We ran TASK on an O vacancy with added S near the interface of amorphous HfO2 on amorphous In2O3 (0.6 Å into the amorphous In2O3 from interface 1) (remark: one site in one model; one charge is only metastable; the glass itself may hold the carrier; includes a wider rearrangement of the stack; the same calculation in HSE06 missed its lab check) and found that its (+3/+2) charge transition level above the a-In2O3 VBM is -0.02 eV.